First-principles data

Crystal  Symmetry  Case  Theory  Remark  Result
diffusion of the pair of substitutional Cu and a vacancy on Ta sites along the (11-22) twin boundary in WC-type TaN  -  -  RPBE  not checked against measurements  migration barrier along [11-2-3] 2.62 eV
(101) surface of α-cristobalite SiO2 with 4.9 Q³ silanols/nm²  -  band of the rock of CH3 bonded to C (mixed with the Hf-O stretch of O bonded to C and Hf; the 3rd highest in wavenumber of 3 such; one mode per cell) at the reacting site after the step O-HfCl3* + iPrOH → O-HfCl2(OiPr)* + HCl (earlier: HfCl4 binds at O-H and loses Cl as HCl), slab model with a cell area of 1.6 nm²  r²SCAN+rVV10  not checked against measurements; the product may have lower forms  IR intensity per cell with the field normal to the surface 5.5 km/mol
polar orthorhombic (Pca21) ZrO2 with La on 12.5% of the cation sites and W on 6.25% of the cation sites  -  stress-free, one quasi-random Zr26La4W2O64 cell  r²SCAN+rVV10  not checked against measurements  unit-cell dimension a 5.349 Å; lattice parameter b 5.141 Å; c-axis lattice parameter 5.156 Å
C  Fd-3m  Li on C's site, charge +1, spin 1, about C3v symmetry, nucleus: C with 4 C at 1.54 to 1.57 Å, 4.45 Å from the atom with the most spin, mean of 3 alike  r²SCAN on HSE06 geometries  may be spin-contaminated; in a test radical the isotropic part was over 25% off the all-electron value  isotropic HFCC for ¹³C -8.03 MHz; ¹³C anisotropic hyperfine parameter b (A∥ = a + 2b) -1.65 MHz